First-principles data

PBE predicts that Sc4FeCo3Rh4 (P2/m) has an average nearest-neighbor distance around Fe (CN = 6) of 2.473 angstrom and an average nearest-neighbor distance around Co (CN = 6) of 2.493 angstrom.